crystal & case & theory & remark & infrared intensity (per cell, field normal to the surface) [km/mol] \\
\hline
OH-terminated α-cristobalite SiO$_2$(101) with 4.9 single Si-OH groups per nm² & band of the torsion of OH bonded to Si (one mode per cell) at the reacting site after the step O-H* + HfCp2Cl2 → O-Hf(C5H5)2Cl* + HCl, slab model with a cell area of 1.6 nm² & r2SCAN+rVV10 & not checked against measurements; the product may have lower forms; less sure, as it couples to atoms that were held & 0.8 \\
otherwise hydrogen-covered silicon (110) face & band of the Si-H stretch of SiH bonded to three Si (2 modes per cell) beside the reacting site before the step AsH3(g) → AsH2* + H* (at two bonded surface atoms (bare Ge and bare Ge)), slab model with a cell area of 1.3 nm² & r2SCAN+rVV10 & not checked against measurements & 26 \\